## MnPd5 [Cmmm]
vdW-DF-C09 results
magnetic moment: 0.81 μB per atom

## Ca$_{2}$In$_{4}$S$_{5}$O$_{3}$ [Cm, No. 8]
DFT-PBEsol results
remark: doubtful
relative permittivity ε$_{r}$ (electronic contribution, averaged over directions): 6.043
directionally averaged long-wavelength refractive index: 2.458

## In$_{4}$Al$_{2}$AsSb$_{5}$ [P3m1, No. 156]
DFT-r2SCAN results
cell volume per atom: 32.1 A^3/atom

## V2Pt3Zn [P4/mmm], +1.5% uniaxial strain along [001], other dimensions held
SevenNet-l3i5 (machine-learned potential) results
lowest zone-centre optic mode frequency (negative when imaginary): 57.56 1/cm

## Sn4SSe2Te [C2/m]
DFT-r2SCAN results
lowest zone-centre optic mode frequency (negative when imaginary): -76.72 1/cm

## B2 CoGa [Pm-3m, No. 221], uniaxially strained by +2% along [001], zero transverse strain
PET-OMAD-S (machine-learned potential) results
total energy per atom referenced to zero strain: 2.805 meV atom⁻¹
uniaxial stress σ (positive in tension): 3.727 GPa

## GaAlNP [Pmc21]
PET-OMAD-S (machine-learned potential) results
bulk modulus B: 116 GPa

## AgTeF6 [Fm-3m]
vdW-DF-cx results
near-Fermi-level density of states (DOS, window half-width ≈ 0.2 eV): 0.164 states/eV per atom
polycrystalline shear modulus in the Voigt-Reuss-Hill approximation: 11.28 GPa
E$_{VRH}$: 31.29 GPa
stiffness matrix element C11: 96.50 GPa
stiffness matrix element C12: 21.21 GPa
stiffness matrix element C44: 3.45 GPa